DFT results

Formula  System  Method  Remark  Core-level Al 2p3/2 binding energy (from the vacuum level of the adsorbate-free surface, calibrated to one measured line) [eV]
amorphous Al$_2$O$_3$ surface at a coverage of 7.2 OH per nm²  Al atom (bonded to 3 C, and to O of the surface) of intact adsorbed AlEt3, coverage 0.90 per nm²  r2SCAN ΔSCF on r2SCAN+rVV10 geometries  its lab check passed, but had no case like this; one small patch, and a learned potential made the glass; the surface is metastable, as it has a lower form; its calibration, in a metal, may not carry over  76.87